r²SCAN gives olshanskyite (Ca<sub>2</sub>[B<sub>3</sub>O<sub>3</sub>(OH)<sub>6</sub>](OH)·3H<sub>2</sub>O) a mean Bader basin volume (Ca) of 11.7 Å³, a mean Bader basin volume (H) of 1.8 Å³, a mean Bader basin volume (B) of 1.2 Å³ and a mean Bader basin volume (O) of 15.1 Å³.
r2SCAN + spin-orbit coupling gives Na<sub>2</sub>SrV<sub>4</sub>O<sub>12</sub> in #125 a valence spin splitting of 0.00 meV, a valence spin splitting coefficient α of 0.00 eV Å, a conduction spin splitting of 0.00 meV and a conduction spin splitting coefficient α of 0.00 eV Å.